Simulation summary

crystal, symmetry, theory, result
Zr2Cd3, R-3m, DFT-PBEsol, shear modulus G 27 GPa; E 73 GPa
Cs2CeCuF6, Fm-3m, r2SCAN+U, average volume per atom 18.9 Å^3/atom